formula & space group & method & remark & result & experiment \\
\hline
Cs$_{3}$SnF$_{5}$ & Cm & r²SCAN & - & cell volume per atom 24 Å^3/atom & - \\
Cs$_{3}$CoF$_{5}$ & P-43m & r²SCAN & - & theoretical density 4.04 g/cm³; signed distance to the hull of all other phases (positive above) 69 meV atom⁻¹; E$_{coh}$ 3.90 eV per atom & - \\
NaRuO$_{2}$F$_{2}$ & I4$_{1}$md & r²SCAN & - & max. atomic moment 1.19 μ_B; μ$_{0M}$ 0.00 T; energy of the lowest non-ferromagnetic order relative to the ferromagnetic state -178 meV per magnetic atom & - \\
LaFeSi & P4/nmm & r²SCAN+rVV10 & - & formation enthalpy -0.5 eV per atom & - \\
Fe3AlO6 & P-31c & r²SCAN+U & - & calculated min. direct gap 2.34 eV & - \\
ZrFe$_{4}$Si$_{2}$ & Pnnm & r²SCAN & - & cell volume per atom 13 Å^3/atom & - \\
K$_{2}$SO$_{3}$ & P-3m1 & HSE06 & - & calculated VBM–CBM gap 6.4 eV & - \\
MgIr2Se4 & Fd-3m & r²SCAN & - & elastic shear modulus 37 GPa; Young modulus 99 GPa & - \\
Lu2C & R-3m & r²SCAN+rVV10 & - & formation enthalpy -0.5 eV per atom & - \\
Fe2NiIrAl & I4mm & r²SCAN & - & theoretical density 10.39 g/cm³; signed distance to the hull of all other phases (positive above) 75 meV atom⁻¹; E$_{coh}$ 5.33 eV per atom; DOS(E$_{F}$) 0.75 per eV per atom & - \\
LaGe$_{2}$ & P6/mmm & PBE & - & cell volume per atom 24 Å^3/atom & - \\
Dy2TeS2 & P-3m1 & r²SCAN & 4f moments left out & magnetic moment per atom 0.0 μ_B/atom & - \\
KAu & R-3m & rev-vdW-DF2 & - & magnetic moment per atom 0.0 μ_B/atom & - \\
CsAgCl$_{2}$ & I-42d & DD-r²SCANH with spin-orbit coupling & - & calculated VBM–CBM gap 5.1 eV & CsAgCl2 (Cmcm): optical gap 4.38 eV (powder, indirect, microcrystals grown with NaCl additive (Na/Ag = 0.5), Tauc plot) \\
Zr$_{2}$ZnH$_{2}$ & I4/mmm & r²SCAN & - & theoretical density 6.44 g/cm³; signed distance to the hull of all other phases (positive above) 32 meV atom⁻¹; DOS(E$_{F}$) 0.45 per eV per atom & - \\
Tl$_{3}$CuTe$_{2}$ & Pmn2$_{1}$ & r²SCAN+rVV10 & - & calculated VBM–CBM gap 0.0 eV & - \\